formula; space group; case; theory; remark; result
reaction Ni(CH2CHCH2)2* → Ni(CH2CHCH2)* + CH2CHCH2* on Ni-terminated δ-Ni2Si(100) (axes b < a < c) precovered with 2.9 N(CH3)2 per nm²; -; in-plane cell area 1.05 nm²; harmonic transition-state theory on optB88-vdW//rev-vdW-DF2; "the same calculation in rev-vdW-DF2 missed its lab check on clean surfaces' barriers; the layer rearranges into a higher form than its reference, and a lower one may exist; an adsorbed state may be short-lived; DFT didn't follow the whole path; may be too fast, as any rise to the separated fragments isn't counted"; "log10 of the forward rate constant in s⁻¹ (200 °C) 9.3; log10 of the forward rate constant in s⁻¹ (300 °C) 10.0; log10 of the forward rate constant in s⁻¹ (400 °C) 10.4"
iridium oxide (IrO2); #136; decohesion between adjacent (101) planes, rutile-type, interlayer spacing 0.99 Å at the cleavage plane, O as the top layer of each surface; PBEsol on rescaled r²SCAN geometries; not checked against measurements; "relaxed work of separation (both faces together, in the 1×1 cell) 3.86 J/m²; rigid work of separation (both faces together, unrelaxed) 4.51 J/m²; peak traction (in rigid separation, estimated at r2SCAN's peak opening) 47.4 GPa"
TiN(111) terminated with a complete NH layer continuing the N sublattice; -; "band of the bend of NH bonded to three Ti (mixed with the symmetric Ti-N stretch of NH bonded to three Ti; Ti-N stretch of NH bonded to three Ti; the 2nd highest in wavenumber of 3 such; 10 modes per cell), in-plane cell area of 0.9 nm²"; r²SCAN+rVV10; "not checked against measurements; an idealized termination; less sure, as it couples to atoms that were held"; infrared intensity (per cell, field normal to the surface) 0.0 km/mol
monoclinic HfO2(-111) after fluorination to a coverage of 18.3 F/nm²; -; one impact of a neutral 50 eV Xe atom, incidence normal to the surface, impact site 0.1 Å from the uppermost Hf atom, passing 0.54 Å from F sitting 1.8 Å above the top and 0.10 Å from Hf sitting at the top, target at 0 K; r²SCAN molecular dynamics; one trajectory, not a mean; "greatest depth of the Xe (below the host's highest atom, negative above it) -1.43 Å; closest approach of the projectile to any F atom 1.77 Å; closest approach of the projectile to any Hf atom 1.94 Å; closest approach of the projectile to any O atom 2.39 Å; greatest recoil energy of any of the slab's O atoms 1.49 eV; greatest recoil energy of any of the slab's Hf atoms 18.41 eV"
amorphous Ga-Zn oxide (Ga:Zn = 1:1); -; "Zn atom (with a share of the trapped electrons; neighbours O at 1.93, 2.10 and 2.25 Å; nearest metal Ga at 2.35 Å; 5.42 Å from the defect) at interstitial H (charge -1; as a hydroxyl; nearest metals Zn at 2.5 Å, Ga at 2.6 Å, Ga at 2.6 Å, Zn at 2.7 Å and Zn at 2.9 Å)"; LAK on r²SCAN geometries; "such values missed their lab check; a learned potential made the glass; metals trap two of the electrons"; "quadrupole coupling C_Q of ⁶⁷Zn 28.9 MHz; field-gradient asymmetry η 0.75"
molybdenum phosphide (MoP); #187; Os diffusing by the vacancy mechanism, substituting for Mo, as a complex with a vacant Mo site; PBEsol on r²SCAN geometries; "not checked against measurements; a structure wasn't relaxed in its final electronic state; activation energies built on it missed their lab check"; "migration barrier (within the (001) plane) 4.13 eV; upper bound on the migration barrier (in all three dimensions) 5.86 eV; top of the highest hop in which the guest moves (above the lowest guest-vacancy pair) 3.00 eV"
an O vacancy near the interface of amorphous ZrO2 on amorphous SiO2; -; 5.7 Å into the amorphous ZrO2 from interface 2, at a site bonded to 3 Zr; hybrid DFT (HSE06); "one site in one model; shallow levels aren't counted; a lower structure may be missing"; "stable charge with the Fermi level at the VBM of amorphous ZrO2 2 e; stable charge with the Fermi level at the CBM of amorphous ZrO2 -2 e"
gaseous GaH3(CO); -; name: carbonyltrihydridogallium; binary-encounter-Bethe (BEB) theory on Hartree-Fock orbitals with an ωB97M-V threshold; this method missed its lab check; peak total electron-impact ionization cross section 6.86 Å²
Si vacancy with added H near the interface of HfO2/SiO2 on Si(001); -; d = 3.0 Å into Si, interface 1: upper Si(001)/SiO2; hybrid DFT (HSE06); "one site in one model; not checked against measurements"; "binding energy (positive if bound) relative to a free H atom (charge -2 before and after) 2.69 eV; binding energy (positive if bound) relative to a free H atom (Fermi level at the CBM of Si) 2.95 eV"
amorphous indium gallium oxide with an atomic In:Ga ratio of 1:1; -; "O atom (neighbours Ga at 1.84 Å (which has 4 O), Ga at 1.84 Å (4 O), In at 2.16 Å (6 O); 3.86 Å from the defect) at an O vacancy (charge 0; the missing O was bonded to 1 In and 2 Ga; nearest metals Ga at 1.4 Å, In at 1.9 Å, Ga at 2.2 Å, In at 3.6 Å and Ga at 3.7 Å)"; LAK ΔSCF on r²SCAN geometries; "not checked against measurements; a learned potential made the glass"; core-level O 1s binding-energy shift (relative to its element's mean in the defect-free film) 0.44 eV
surface-fluorinated rutile-type SnO2(110) with an areal F density of 9.3 nm⁻²; -; reaction Sn(OiPr)2* + 2 F* → Sn vacancy + SnF2(OiPr)2(g) at a top Sn atom (originally bonded to 5 O and 1 F), surface area of 1.29 nm² per cell; HSE06-D3(BJ)//r²SCAN+rVV10; "not checked against measurements; a state may be metastable; sensitive to the slab's thickness"; desorption energy of the etch product 3.64 eV
reaction Ru(CH3)Cp(CO)2* → Ru(CH2)Cp(CO)2* + H* on Ru(0001) precovered with 6.3 CH3 per nm²; -; in-plane cell area 1.59 nm²; harmonic transition-state theory on optB88-vdW//rev-vdW-DF2; "the same calculation in rev-vdW-DF2 missed its lab check on clean surfaces' barriers; the layer rearranges into a higher form than its reference, and a lower one may exist; the barrier may be too high, as the path starts above the reactants' lowest state; the search may have missed a lower arrangement of the layer; may be too fast, as any rise to the separated fragments isn't counted"; "log10 of the forward rate constant in s⁻¹ (200 °C) 6.9; log10 of the forward rate constant in s⁻¹ (300 °C) 7.9; log10 of the forward rate constant in s⁻¹ (400 °C) 8.7"
an O vacancy with added 2 H near the interface of orthorhombic Hf0.5Zr0.5O2(100) on amorphous Al2O3; -; 0.7 Å into the amorphous Al2O3 from interface 1; DFT (r2SCAN); "one site in one model; not checked against measurements"; "binding energy (positive if bound) relative to 2 free H atoms (charge +1 before and after) 4.13 eV; binding energy (positive if bound) relative to 2 free H atoms (charge 0 before and after) 6.28 eV; binding energy (positive if bound) relative to 2 free H atoms (Fermi level at the CBM of orthorhombic Hf0.5Zr0.5O2) 6.28 eV"
aqueous [Nb(C6H4O2)(C6H5O2)(OH)2(H2O)]; -; "distorted octahedral, singlet, ligand bound by 3 phenolic O, protonated at phenolic O; ligand, in any protonation state: catecholate"; B3LYP-D4/C-PCM with no outer waters; -; "shortest bond length from Nb to the ligand's phenolic O 1.924 Å; longest bond length from Nb to the ligand's phenolic O 2.032 Å; shortest bond length from Nb to hydroxide 1.911 Å; longest bond length from Nb to hydroxide 1.924 Å; bond length from Nb to water 2.329 Å"
the reactant complex of the gas-phase ligand exchange MoH2Cl2 + BH3 → MoH3Cl + BH2Cl; -; triplet; PW6B95-D3(BJ)//ωB97X-D3(BJ); not checked against measurements; enthalpy at 298 K relative to the separated reactants -167.0 kJ/mol
gas-phase ion-pair formation e⁻ + Mg(iPr)2 → Mg(iPr)⁻ + iPr⁺ + e⁻; -; -; B2GP-PLYP-D3(BJ)//ωB97X-D3(BJ); not checked against measurements; thermochemical threshold energy at 0 K 8.51 eV